First-principles data

crystal & space group & case & method & result \\
\hline
Mn$_2$CoAl$_2$B$_2$ & No. 65 & (111) surface plane & r²SCAN & E$_{ad}$ of O using r²SCAN -1.167 eV \\
Li4C3 & C2/m & Li on C's site & the study of a defect in DD-RSH-CAM (with r2SCAN's lattice and size correction) & DD-RSH-CAM depth of the defect's deepest level from the nearer band edge 0.93 eV \\
MnTh$_4$O$_4$Se$_5$ & No. 12 & - & r²SCAN & maximum local magnetic moment 4.00 Bohr magnetons; saturation magnetisation μ_0M_s 0.00 T; energy of the lowest non-ferromagnetic order relative to the ferromagnetic state -12 meV per magnetic atom \\
LiLaSb & No. 129 & - & optB88-vdW & net magnetic moment μ 0.00 μB per atom \\